Simulation summary

| Formula | Case | Functional | Remark | Fermi level, counted upwards from the conduction band minimum, at which the ion takes two electrons and parts into a neutral O vacancy and a distant ion (charge +1) [eV] |
|---|---|---|---|---|
| substitutional Cl on the O site in amorphous In-Ga-O (In:Ga = 1:1) | O site originally coordinated by three Ga atoms at 1.85, 1.88 and 2.04 Å | HSE | a learned potential made the glass; not checked against measurements; one site in one model | 0.61 |
| substitutional F on the O site in amorphous In-Zn-O (In:Zn = 1:2) | O site, originally CN = 4 with r(O–Zn) = 1.88, 1.92, 1.94, 2.12 Å | HSE | a learned potential made the glass; not checked against measurements; one site in one model | 0.69 |
| chlorine substituting for oxygen in amorphous InGaZnO₄ with a low density of 5.53 g/cm³ | average over sites | DD-PBE0 | a learned potential made the glass; not checked against measurements; the sites that gave a value needn't be typical; some of the neutral vacancies are shallow in r2SCAN, and may ionise in a larger cell | -0.15 |
| substitutional Cl on the O site in amorphous In-Zn-O (In:Zn = 1:1) | O site originally coordinated by Zn (1.95 Å) and two In (2.05 and 2.11 Å) | HISS | a learned potential made the glass; not checked against measurements; one site in one model; includes a lasting rearrangement of the glass | 0.60 |
| substitutional F on the O site in amorphous Ga-Zn-O (Ga:Zn = 1:2) | at an O site with original bond lengths of 1.86 and 1.87 Å (Ga–O) and 2.00 Å (Zn–O) | HSE06 (relaxed in HSE06) | a learned potential made the glass; not checked against measurements; one site in one model | 0.16 |
| F on O's site in amorphous In-Ga oxide (In:Ga = 3:1) | at an O site originally bonded to In at 2.14 Å, In at 2.19 Å, In at 2.28 Å | r²SCAN | a learned potential made the glass; not checked against measurements; one site in one model | 1.15 |
| substitutional F on the O site in amorphous In-Zn-O (In:Zn = 5:1) | O site originally coordinated by three In atoms at 2.06, 2.13 and 2.24 Å | HSE | a learned potential made the glass; not checked against measurements; one site in one model | 0.88 |
| F on O's site in amorphous Ga-Zn oxide (Ga:Zn = 1:5) | at an O site originally bonded to Zn at 1.82 Å, Zn at 2.05 Å, Zn at 2.12 Å, Zn at 2.18 Å | DD-PBE0 | a learned potential made the glass; not checked against measurements; one site in one model | -0.25 |
| fluorine substituting for oxygen in amorphous indium gallium zinc oxide (In:Ga:Zn = 2:1:2) | O site originally coordinated by Zn (1.98 Å) and two In (2.08 and 2.09 Å) | HSE06 (relaxed in HSE06) | a learned potential made the glass; not checked against measurements; one site in one model | 0.55 |
| substitutional F on the O site in amorphous Ga-Zn-O (Ga:Zn = 5:1) | at an O site with original bond lengths of 1.81 and 1.92 Å (Ga–O) and 2.02 Å (Zn–O) | DD-PBE0 | a learned potential made the glass; not checked against measurements; one site in one model | -0.44 |
| F on O's site in amorphous In-Ga-Zn oxide (In:Ga:Zn = 2:1:1) | at an O site originally bonded to Ga at 1.87 Å, In at 2.10 Å, In at 2.25 Å | r²SCAN | a learned potential made the glass; not checked against measurements; one site in one model | 0.93 |
| substitutional Cl on the O site in amorphous Ga-Zn-O (Ga:Zn = 1:1) | at an O site with original bond lengths of 1.84 and 1.86 Å (Ga–O) and 1.94 Å (Zn–O) | HSE | a learned potential made the glass; not checked against measurements; one site in one model; includes a lasting rearrangement of the glass | 0.09 |
| F on O's site in amorphous In-Ga-Zn oxide (In:Ga:Zn = 1:3:2) | at an O site originally bonded to Ga at 1.84 Å, Zn at 1.88 Å, In at 2.22 Å | r²SCAN | a learned potential made the glass; not checked against measurements; one site in one model | 0.48 |
| substitutional F on the O site in amorphous In-Ga-O (In:Ga = 1:2) | O site originally coordinated by Ga (1.82 Å) and two In (2.10 and 2.21 Å) | HSE06 (relaxed in HSE06) | a learned potential made the glass; not checked against measurements; one site in one model | 0.39 |
| substitutional F on the O site in amorphous In-Zn-O (In:Zn = 1:3) | O site, d(O–Zn) = 1.93, 2.02, 2.03 Å and d(O–In) = 2.11 Å in the defect-free cell | HISS | a learned potential made the glass; not checked against measurements; one site in one model | 0.41 |
| fluorine substituting for oxygen in amorphous indium gallium zinc oxide (In:Ga:Zn = 2:3:1) | O position, pre-defect bond distances (Å): 1.91 (Ga), 1.95 (Zn), 1.98 (Zn), 2.20 (In) | HSE06 (relaxed in HSE06) | a learned potential made the glass; not checked against measurements; one site in one model; a lower form of another sort isn't counted | 0.20 |